Calculated properties

compound & space group & case & method & remark & result \\
\hline
Si3Ge (P-4m2) with As on 0.694% of the Si sites (2.5×10²⁰ cm⁻³) & - & ordered alloy, periodic array of neutral dopants, site beside 2 Si and 2 Ge, at the undoped r2SCAN lattice, site symmetry mm2, no spin-orbit coupling & TASK on r2SCAN geometries & not checked against measurements; another form is close in energy, and other methods may prefer it & shift of the valence band edge on doping (aligned at the host's cores) -0.016 eV; spectral weight kept by the valence band edge 99 %; share of the valence band edge on As 0.4 %; shift of the conduction band edge on doping (aligned at the host's cores) -0.032 eV; spectral weight kept by the conduction band edge 100 %; share of the conduction band edge on As 0.8 % \\
alpha-quartz silicon(IV) oxide & - & pair made of H in an interstitial position and the Si vacancy (H_{i}–V_{Si}), charge +1, spin 1, about C1 symmetry, nucleus: Si with 4 O at 1.58 to 1.69 Å, 3.9 Å from the atom with the most spin & r2SCAN on HSE06 geometries & - & net spin on the atom (in its Voronoi cell) 0.001 electrons \\
zinc-blende GaAs & F-43m & B on Ga's site, neutral & HSE & - & on-site force constant of B (in any direction) 10.3 eV/Å² \\
bare W(110) surface & - & reaction AlMe2(OiPr) → AlC4H10O* + CH3* (AlMe2(OiPr) = isopropoxodimethylaluminium) at a full inhibitor layer of acetylacetone (enol) (bound by Hacac → C5H7O2* + ½ H2; 2.7 per nm²), lateral cell area: 1.48 nm² & optB88-vdW//r2SCAN+rVV10 & not checked against measurements; from a constrained structure, not a true saddle & transition-state energy (relative to the separated reactants) 1.18 eV; activation barrier (from the adsorbed state) 1.88 eV; shift of the transition-state energy by the inhibitor (inhibited less uninhibited surface, each at its best site) 3.72 eV \\
rock salt Al0.67Sc0.33N with Mg on 4.17% of the cation sites and O on 4.17% of the anion sites & - & stress-free, one quasi-random Al30Sc16Mg2N46O2 cell & HSE06 on r2SCAN+rVV10 geometries & not checked against measurements & highest filled level relative to the wurtzite phase's (aligned at the anions) 0.95 eV; lowest empty level relative to the wurtzite phase's (aligned at the anions) -0.86 eV \\
wurtzite AlN with 33.3% In on the cation sublattice & - & (0001) epitaxial film, +1% biaxial strain, alloy modeled by one Al32In16N48 SQS & r2SCAN+rVV10 & this method missed its lab check & electromechanical coupling kt² 7.0 % \\
gas-phase reaction SiCl3Br⁻ → SiCl3⁻ + Br & - & - & ωB97M-V//ωB97X-D3(BJ) & not checked against measurements & dissociation energy at 0 K 1.77 eV \\
gaseous GaCl(PH3) & - & name: chloro(phosphine)gallium & ωB97X-D3(BJ) & - & zero-point energy 0.737 eV; lowest harmonic wavenumber 96 cm-1; highest harmonic wavenumber 2504 cm-1 \\